Simulation summary

| Formula | Space group | System | Method | Remark | Result |
|---|---|---|---|---|---|
| orthorhombic VNbN$_{2}$(110) surface | Cmc2$_{1}$, No. 36 | 3.9 Å film | DFT (PBEsol) | - | avg. NN distance r$_{NN}$ 2.002 Å; film thickness measured between the outermost atomic centers 2.827 Å; minimum atomic pair distance r$_{min}$ 2.002 Å |
| cubic LiRh$_{2}$As(110) surface | Fm$\bar{3}$m, No. 225 | 10.3 Å film | r2SCAN meta-GGA | - | avg. NN distance r$_{NN}$ 2.502 Å; film thickness measured between the outermost atomic centers 9.744 Å; minimum atomic pair distance r$_{min}$ 2.420 Å |
| Cu2InAlO4 | C2/m | (010) surface, 7.6 Å film | DFT (PBEsol) | - | avg. NN distance r$_{NN}$ 1.864 Å; film thickness measured between the outermost atomic centers 6.361 Å; minimum atomic pair distance r$_{min}$ 1.761 Å |
| rutile TiO$_{2}$(001) surface | - | 14.6 Å film | DFT-LDA | - | avg. NN distance r$_{NN}$ 1.812 Å; film thickness measured between the outermost atomic centers 13.32 Å; minimum atomic pair distance r$_{min}$ 1.762 Å |
| rhombohedral ScNbCo$_{2}$Sb$_{2}$(11$\bar{2}$0) surface | R3m, No. 160 | 8.3 Å film | DFT-LDA | - | avg. NN distance r$_{NN}$ 2.429 Å; film thickness measured between the outermost atomic centers 6.658 Å; minimum atomic pair distance r$_{min}$ 2.301 Å |
| rhombohedral Ga$_{3}$Al$_{2}$As$_{4}$Sb(11$\bar{2}$0) surface | R3m, No. 160 | 4.1 Å film | DFT (PBEsol) | - | avg. NN distance r$_{NN}$ 2.425 Å; film thickness measured between the outermost atomic centers 3.052 Å; minimum atomic pair distance r$_{min}$ 2.397 Å |
| trigonal LiAlS$_{2}$(11$\bar{2}$0) surface | P3m1, No. 156 | 11.3 Å film | DFT (PBEsol) | - | avg. NN distance r$_{NN}$ 2.234 Å; film thickness measured between the outermost atomic centers 10.50 Å; minimum atomic pair distance r$_{min}$ 2.109 Å |
| AlCu$_{3}$ | - | slab model of the (111) surface, about 8 Å thick, with In for the outermost Al | DFT (PBE) | - | avg. NN distance r$_{NN}$ 2.592 Å; vertical distance between the top and bottom atoms 7.673 Å; separation between a replacement atom and the closest atom in the rest of the thin film 2.704 Å |
| AlB2-type YB$_{2}$(11$\bar{2}$0) surface | - | 9.8 Å film | DFT (PBEsol) | - | avg. NN distance r$_{NN}$ 2.047 Å; film thickness measured between the outermost atomic centers 8.486 Å; minimum atomic pair distance r$_{min}$ 1.642 Å |
| tetragonal CoSn$_{2}$(101) surface | I4/mcm, No. 140 | 10.2 Å film | DFT (PBEsol) | - | avg. NN distance r$_{NN}$ 2.600 Å; film thickness measured between the outermost atomic centers 8.877 Å; minimum atomic pair distance r$_{min}$ 2.521 Å |
| monoclinic Pt$_{2}$GeSi(010) surface | P2$_{1}$/m, No. 11 | 7.3 Å film | DFT (PBEsol) | - | avg. NN distance r$_{NN}$ 2.397 Å; film thickness measured between the outermost atomic centers 5.868 Å; minimum atomic pair distance r$_{min}$ 2.349 Å |
| rhombohedral Sn$_{2}$STe(11$\bar{2}$0) surface | R$\bar{3}$m, No. 166 | 6.4 Å film | DFT (PBEsol) | - | avg. NN distance r$_{NN}$ 2.829 Å; film thickness measured between the outermost atomic centers 4.358 Å; minimum atomic pair distance r$_{min}$ 2.725 Å |
| trigonal In$_{2}$GaP$_{3}$(11$\bar{2}$0) surface | P3m1, No. 156 | 8.1 Å film | DFT (PBEsol) | - | avg. NN distance r$_{NN}$ 2.427 Å; film thickness measured between the outermost atomic centers 6.790 Å; minimum atomic pair distance r$_{min}$ 2.321 Å |
| CaBe2As2 | P-3m1 | (11-20) surface, 11.4 Å film | DFT-LDA | - | avg. NN distance r$_{NN}$ 2.360 Å; film thickness measured between the outermost atomic centers 9.699 Å; minimum atomic pair distance r$_{min}$ 2.162 Å |
| rutile SnO$_{2}$(001) surface | P4$_{2}$/mnm, No. 136 | 6.5 Å film | DFT (PBE) | - | avg. NN distance r$_{NN}$ 2.009 Å; film thickness measured between the outermost atomic centers 5.181 Å; minimum atomic pair distance r$_{min}$ 1.991 Å |
| zincblende CdS(110) surface | - | 18.7 Å film | DFT (PBE) | - | avg. NN distance r$_{NN}$ 2.531 Å; film thickness measured between the outermost atomic centers 17.04 Å; minimum atomic pair distance r$_{min}$ 2.477 Å |
| MoPt2-type VNi$_{2}$(001) surface | - | 11.3 Å film | DFT (PBEsol) | - | avg. NN distance r$_{NN}$ 2.474 Å; film thickness measured between the outermost atomic centers 9.903 Å; minimum atomic pair distance r$_{min}$ 2.471 Å |
| WVO4 | Cmmm | (010) surface, 3.4 Å film | DFT (PBE) | - | avg. NN distance r$_{NN}$ 1.944 Å; film thickness measured between the outermost atomic centers 2.584 Å; minimum atomic pair distance r$_{min}$ 1.930 Å |
| CaZrAl2Pb2 | I4mm | (100) surface, 6.4 Å film | DFT-LDA | - | avg. NN distance r$_{NN}$ 2.930 Å; film thickness measured between the outermost atomic centers 4.813 Å; minimum atomic pair distance r$_{min}$ 2.853 Å |
| orthorhombic Ga(010) surface | Cmce, No. 64 | 15.6 Å film | DFT (PBE) | doubtful: the k-mesh, or the interpolation on it, may be too coarse | avg. NN distance r$_{NN}$ 2.632 Å; film thickness measured between the outermost atomic centers 13.81 Å; minimum atomic pair distance r$_{min}$ 2.581 Å |
| orthorhombic NiAl(001) surface | Pmmn, No. 59 | 5.1 Å film | DFT (PBE) | - | avg. NN distance r$_{NN}$ 2.422 Å; film thickness measured between the outermost atomic centers 3.312 Å; minimum atomic pair distance r$_{min}$ 2.422 Å |
| orthorhombic WCTe | Cmc2$_{1}$, No. 36 | 2D form, 2 layers | PBE+D3(BJ) | - | avg. NN distance r$_{NN}$ 2.318 Å; vertical distance between the top and bottom atoms 14.46 Å; average interlayer spacing 8.363 Å |
| orthorhombic VCoAg(100) surface | Imm2, No. 44 | 7.4 Å film | DFT (PBE) | doubtful | avg. NN distance r$_{NN}$ 2.389 Å; film thickness measured between the outermost atomic centers 6.627 Å; minimum atomic pair distance r$_{min}$ 2.179 Å |
| Al2NP | P3m1 | (11-20) surface, 5.2 Å film | DFT (PBE) | - | avg. NN distance r$_{NN}$ 1.975 Å; film thickness measured between the outermost atomic centers 4.353 Å; minimum atomic pair distance r$_{min}$ 1.816 Å |